DFT results

compound & space group & case & functional & remark & surface energy σ [J m-2] \\
\hline
TiW2 & I4/mmm, #139 & (001) slab, 9.5 Å thin film & DFT-HSE06 & doubtful: it includes the strain energy of another functional's geometry & 4.8 \\
InBiTe2 & R3m, #160 & (11-20) slab, 11.0 Å thin film & r²SCAN+SOC & doubtful: it includes the strain energy of another functional's geometry & 0.3 \\
Co2PtNiCu4 & P3m1, #156 & (11-20) slab, 6.4 Å thin film & MACE-MPA-0 (machine-learned potential) & - & 1.7 \\
aluminum monoxycarbide & I-42d, #122 & (110) slab, 4.7 Å thin film & rVV10 & doubtful: it includes the strain energy of another functional's geometry & 2.1 \\
L21-TiNi2Al & - & (110) slab, 6.2 Å thin film & r²SCAN+rVV10 & doubtful: it includes the strain energy of another functional's geometry & 2.2 \\
CuTa2O6 & Imm2 & (100) surface, 8.5 Å film & DFT-r2SCAN & - & 1.1 \\
PdAg & P-6m2, #187 & (11-20) slab, 8.4 Å thin film & optB88-vdW & doubtful: it includes the strain energy of another functional's geometry & 1.5 \\
CoNi3Cu4 & R3m, #160 & (11-20) slab, 4.9 Å thin film & DFT-PBEsol & - & 2.4 \\
Sr4Zn & I4/m & (101) surface, 3.7 Å film & DFT-r2SCAN & - & 0.5 \\
barium vanadium sulfide & C2221, #20 & (110) slab, 17.2 Å thin film & DFT-PBEsol & - & 0.3 \\
MgSi2O5 & Cmcm, #63 & (001) slab, 19.2 Å thin film & HSE12s & doubtful: it includes the strain energy of another functional's geometry & 0.9 \\
zircon-type lutetium orthovanadate & - & (100) slab, 10.5 Å thin film & MS-PBEl & doubtful: it includes the strain energy of another functional's geometry & 0.5 \\
W3Mo4 & C2/m & (110) surface, 4.3 Å film & DFT-r2SCAN & - & 3.3 \\
Sc6MoAs2 & P-62m, #189 & (10-10) slab, 6.3 Å thin film & PET-OMAD-S (machine-learned potential) & - & 1.1 \\
Sc3Rh & Pnma, #62 & (010) slab, 4.2 Å thin film & r²SCAN+SOC & doubtful: it includes the strain energy of another functional's geometry & 1.3 \\
Ag4Sn2Se5 & R-3m, #166 & (10-11) slab, 3.6 Å thin film & SCAN+rVV10 & doubtful: it includes the strain energy of another functional's geometry & 0.4 \\
NaBH3 & P-1, #2 & (110) slab, 11.2 Å thin film & r²SCAN+D3(BJ) & - & 0.3 \\
Ga2Al3PAs4 & R3m, #160 & (11-20) slab, 4.0 Å thin film & DFT-HSE06 & - & 0.6 \\
TiCoGa2 & Cmcm, #63 & (001) slab, 6.2 Å thin film & DFT-PBEsol & - & 2.0 \\
Na2ThAs2 & P-3m1, #164 & (10-11) slab, 10.3 Å thin film & DFT-PBEsol & - & 1.4 \\
β-platinum dioxide & Pnnm, #58 & (100) slab, 13.4 Å thin film & DFT-PBEsol & - & 1.7 \\
Cs2AgVS4 & Fddd, #70 & (010) slab, 17.4 Å thin film & DFT-PBEsol & - & 0.2 \\
BaPbHgO2Br2 & Cm, #8 & (010) slab, 8.2 Å thin film & DFT-HSE06 & - & 0.3 \\
VNiGa & P-6m2, #187 & (11-20) slab, 6.1 Å thin film & DFT-PBEsol & - & 2.3 \\